* reaction Ru(PhEt)* → Ru* + PhEt* on Ru(10-11), PhEt: ethylbenzene: harmonic transition-state theory on r²SCAN+rVV10//rev-vdW-DF2 (remark: the same calculation in rev-vdW-DF2 missed its lab check on barriers; close to its periodic image, so may depend on the cell's size; DFT didn't follow the whole path) log10 of the forward rate constant in s⁻¹ (200 °C) 2.1, log10 of the forward rate constant in s⁻¹ (300 °C) 3.8, log10 of the forward rate constant in s⁻¹ (400 °C) 5.0, log10 of the backward rate constant in s⁻¹ (300 °C, per site at unit coverages) -0.7
* *CH2CH2I → *CH2CHI + *H over Mo(110): harmonic transition-state theory on r²SCAN+rVV10//rev-vdW-DF2 (remark: the same calculation in rev-vdW-DF2 missed its lab check on barriers; the path may rise further; only an estimate, as no saddle converged; a reactant or product has no intact minimum) log10 of the forward rate constant in s⁻¹ (200 °C) 11.1, log10 of the forward rate constant in s⁻¹ (300 °C) 11.3, log10 of the forward rate constant in s⁻¹ (400 °C) 11.5
* RhCl* → Rh* + Cl* on Rh(211): harmonic transition-state theory on RPBE//rev-vdW-DF2 log10 of the forward rate constant in s⁻¹ (200 °C) 10.7, log10 of the forward rate constant in s⁻¹ (300 °C) 11.0, log10 of the forward rate constant in s⁻¹ (400 °C) 11.3, log10 of the backward rate constant in s⁻¹ (300 °C, per site at unit coverages) 9.9
* *CH3I → *CH3 + *I over Ir(111): harmonic transition-state theory on optB88-vdW//rev-vdW-DF2 (remark: the same calculation in rev-vdW-DF2 missed its lab check on barriers) log10 of the forward rate constant in s⁻¹ (200 °C) 7.1, log10 of the forward rate constant in s⁻¹ (300 °C) 8.1, log10 of the forward rate constant in s⁻¹ (400 °C) 8.8, log10 of the backward rate constant in s⁻¹ (300 °C, per site at unit coverages) -3.3, log10 of the reaction probability per collision from the gas (300 °C) 0.0